Simulation summary

Crystal & System & Theory & Remark & Result \\
\hline
amorphous Al$_{2}$O$_{3}$ surface with F at an areal density of 7.2 atoms/nm² & surface O atom (bonded to O and 3 Al; 3.6 Å below the adsorbate-free surface's top heavy atom) beside reacted XeF2 (split into Xe (with no bond to the surface) and 2 × F (on Al)), adsorbate coverage of 0.90 per nm² & HSE06 ΔSCF on r2SCAN+rVV10 geometries & its lab check passed, but had no case like this; one small patch, and a learned potential made the glass; the surface is metastable, as it has a lower form; other products may be lower; less sure, as electrons probably drifted into a level that the hole pulls down & O 1s binding energy (referenced to the vacuum level of the adsorbate-free surface, calibrated to one measured line) 539.59 eV; ΔE$_{B}$(O 1s) relative to the substrate line 1.87 eV \\
OH-terminated m-HfO$_{2}$(-111) (terminal OH: 2.3 nm⁻², bridging OH: 2.3 nm⁻²) & O atom (bonded to C and Si, and to Hf of the surface; one of 2 alike) of intact adsorbed Si(OEt)4, adsorbate coverage of 0.76 per nm² & r2SCAN ΔSCF on r2SCAN+rVV10 geometries & its lab check passed, but had no case like this & O 1s binding energy (referenced to the vacuum level of the adsorbate-free surface, calibrated to one measured line) 536.75 eV; ΔE$_{B}$(O 1s) relative to the substrate line 1.54 eV; ΔBE_initial(O 1s) vs. substrate peak 0.63 eV; final-state term of ΔE$_{B}$(O 1s) relative to the substrate peak 0.91 eV \\
SiO$_{2}$(101) (α-cristobalite, single SiOH: 4.9 nm⁻²) & surface O atom (bonded to H and Si, and to Hf of the adsorbate; level with the adsorbate-free surface's top heavy atom) beside the adsorbed product of the step Hf-O-H* + Ti(OMe)4 → Hf-O-Ti(OMe)3* + MeOH (earlier: HfCl4 binds at O-H and loses Cl as HCl, then H2O replaces the grafted group's Cl with OH, releasing HCl (three times)), adsorbate coverage of 0.61 per nm² & PBEsol ΔSCF on r2SCAN+rVV10 geometries & its lab check passed, but had no case like this; the product may have lower forms & O 1s binding energy (referenced to the vacuum level of the adsorbate-free surface, calibrated to one measured line) 539.28 eV; ΔE$_{B}$(O 1s) relative to the substrate line 1.33 eV \\
bare amorphous InGaZnO$_{4}$ substrate & surface O atom (bonded to 3 Zn, and to Ga of the adsorbate; 1.6 Å below the adsorbate-free surface's top heavy atom) beside intact adsorbed GaEt3, adsorbate coverage of 0.86 per nm² & r2SCAN ΔSCF on r2SCAN+rVV10 geometries & its lab check passed, but had no case like this; one small patch, and a learned potential made the glass; partly dissociated, with a bond stretched by over 18%; at best metastable, as a reacted form is lower & O 1s binding energy (referenced to the vacuum level of the adsorbate-free surface, calibrated to one measured line) 536.43 eV; ΔE$_{B}$(O 1s) relative to the substrate line 0.39 eV; ΔBE_initial(O 1s) vs. substrate peak 0.44 eV; final-state term of ΔE$_{B}$(O 1s) relative to the substrate peak -0.05 eV \\
bare Ru(0001) & O atom (in OS; bonded to S, and to Ru of the surface) of reacted SOCl2 (split into OS (on Ru) and 2 × Cl (on Ru)), coverage 0.99 per nm² & PBEsol ΔSCF on r2SCAN+rVV10 geometries & other products may be lower & O 1s binding energy (referenced to the Fermi level, calibrated to one measured line) 530.00 eV \\
bare Rh(111) & O atom (in CO; bonded to C; one of 2 alike) of reacted Mo(CO)6 (split into C4MoO4 (on Rh) and 2 × CO (on Rh)), coverage 1.01 per nm² & PBEsol ΔSCF on r2SCAN+rVV10 geometries & its lab check passed, but had no case like this; other products may be lower & O 1s binding energy (referenced to the Fermi level, calibrated to one measured line) 530.39 eV \\
bare Cu(111) & O atom (bonded to C; O-C 1.17 Å; one of 2 alike) of intact adsorbed tricarbonyl(1,3-cyclohexadiene)ruthenium, coverage 1.14 per nm² & r2SCAN ΔSCF on r2SCAN+rVV10 geometries & its lab check passed, but had no case like this; at best metastable, as a reacted form is lower & O 1s binding energy (referenced to the Fermi level, calibrated to one measured line) 531.76 eV \\
gaseous tetrachlorooxomolybdenum (MoOCl4) & O atom (bonded to Mo), isolated-molecule calculation & RPBE ΔSCF on r2SCAN+rVV10 geometries & its lab check passed, but lacked some of these elements & O 1s core ionization energy (vacuum-level reference, calibrated using one measured peak) 538.92 eV; E$_{B}$(O 1s) − E$_{B}$(O 1s of O bonded to 2 H in gas-phase H$_{2}$O) -0.98 eV \\